| Compound | Symmetry | System | Functional | Remark | Result |
|---|---|---|---|---|---|
| hexagonal ordered ZrCuGa0.5Al0.5 | P-6m2, #187 | - | r2SCAN | - | volume 16.6 A^3/atom |
| triclinic MgBi4O8 | P-1, #2 | (001) in-plane biaxial strain of -1% | r2SCAN | - | theoretical smallest direct gap 1.267 eV |
| orthorhombic TaNbGe | Fmmm, #69 | - | WC | - | near-Fermi-level density of states (DOS, window half-width ≈ 0.2 eV) 0.650 states/eV per atom |
| rhombohedral VRuCoSi3 | R3m, #160 | +2% biaxial (0001) strain at constant perpendicular cell length | SevenNet-0 (machine-learned potential) | - | strain energy 12.27 meV per atom; average in-plane normal stress (+ tensile, − compressive) 6.476 GPa |
| LaCuP2 | I-4m2 | on the lattice of YCuP2 | r2SCAN | - | near-Fermi-level density of states (DOS, window half-width ≈ 0.2 eV) 0.204 states/eV per atom; average band velocity magnitude at E_F 4.560 10⁵ m/s |
| trigonal TaCrC | P3m1, #156 | - | optB88-vdW | - | near-Fermi-level density of states (DOS, window half-width ≈ 0.2 eV) 0.450 states/eV per atom; average band velocity magnitude at E_F 3.847 10⁵ m/s |
| cubic Hf3MoCN3 | Pm-3m, #221 | - | r2SCAN | - | net spin moment 0.24 μ_B/atom |
| monoclinic Sc3Tl2InTe6 | C2/m, #12 | - | PBEsol | without LO-TO splitting | top zone-centre optical mode 235 cm^-1 |
| orthorhombic SnSi2 | Imma, #74 | -2.25% biaxial (001) strain at constant perpendicular cell length | rSCAN | - | near-Fermi-level density of states (DOS, window half-width ≈ 0.2 eV) 0.112 states/eV per atom |
| monoclinic Li2GaScO4 | P2/m, #10 | - | PBEsol | - | electron effective mass 0.49 m₀ |
| cubic Ba2RuAlO6 | Fm-3m, #225 | - | PBEsol | not the ground state | lowest zone-center optical phonon frequency (negative if imaginary) 136.6 cm^-1 |
| trigonal SnTiS2Se2 | P3m1, #156 | at 6 GPa | LDA | - | volume 19.4 A^3/atom |
| tetragonal AuIn2 | P4/mmm, #123 | keeping the PdIn2 lattice | AM05 | - | near-Fermi-level density of states (DOS, window half-width ≈ 0.2 eV) 0.273 states/eV per atom |
| α-Pt2Si | - | (100) in-plane biaxial strain of +1.2% | PBEsol | - | lowest zone-center optical phonon frequency (negative if imaginary) 129.0 cm^-1 |
| Ag2Cu3In | P-62m | - | HSE06 | - | near-Fermi-level density of states (DOS, window half-width ≈ 0.2 eV) 0.249 states/eV per atom |
| Ga7AlS8 | P3m1 | - | r²SCAN+rVV10 | - | volume 21.6 A^3/atom |
| Sc3Ag2 | P-3m1 | - | r2SCAN | - | ρ_calc 5.178 g/cc; mean nearest-neighbour (NN) spacing 2.878 angstrom; lattice constant a 4.725 angstrom; length of lattice vector c 5.815 angstrom; mean Ag-site bond distance (CN = 11) 3.001 angstrom |
| monoclinic KLi2LaAs2 | C2/m, #12 | - | PBEsol | - | volume 24.0 A^3/atom |
| alpha′-Ag3In | - | applied [001]–[110] shear of +3.38% | PBEsol | doubtful | strain energy 1.022 meV per atom |
| rhombohedral Bi3Sb3WO12 | R3, #146 | - | MS0 | - | volume 15.6 A^3/atom |
| monoclinic Ga3BNSb3 | Cm, #8 | - | MACE-MPA-0 (machine-learned potential) | doubtful: it relaxed to a cell whose proportions differ from the given one's by over 8% | ΔE_f 0.09 eV per atom |
| tetragonal TiNbN | P4/nmm, #129 | - | optB86b-vdW | - | volume 12.7 A^3/atom |
| orthorhombic ScInZr2O4 | Cmmm, #65 | - | PBEsol | without LO-TO splitting | top zone-centre optical mode 565 cm^-1 |
| tetragonal LaMn2AlGaSi | P4mm, #99 | - | r2SCAN | doubtful: it relaxed to a cell whose proportions differ from the given one's by over 8% | ΔE_f -0.32 eV per atom |
| monoclinic Cs3Tl2InO6 | C2/m, #12 | - | PBEsol | - | theoretical bandgap 1.28 eV |
| tetragonal Mg2ZnN2 | I4/mmm, #139 | -2% [100] uniaxial strain | PET-OMAD-S (machine-learned potential) | - | volume 11.7 A^3/atom |
| rhombohedral ordered LaIn0.5Ga0.5O3 | R-3, #148 | - | LDA+U | - | theoretical smallest direct gap 3.420 eV |
| monoclinic ordered Cs0.5Rb2.5AuBr2 | C2/m, #12 | (001) in-plane biaxial strain of -0.5% | BEEF-vdW | - | strain energy 0.141 meV per atom; average in-plane normal stress (+ tensile, − compressive) -0.074 GPa |
| tetragonal Sc2HfCu | P4/mmm, #123 | -0.5% [001] uniaxial strain | MACE-MPA-0 (machine-learned potential) | - | strain energy 0.108 meV per atom; stress along the uniaxial loading direction (positive for tension) -0.377 GPa |
| trigonal ordered LiSr0.5Ca0.5Sb | P-3m1, #164 | - | PBEsol | doubtful: the gap is so narrow that the bands may be inverted | electron effective mass 0.38 m₀ |
| rhombohedral CuSiO3 | R-3, #148 | - | r2SCAN | - | volume 8.8 A^3/atom |
| orthorhombic AgGaSTe | I2_12_12_1, #24 | - | optB88-vdW | - | electron effective mass 0.07 m₀ |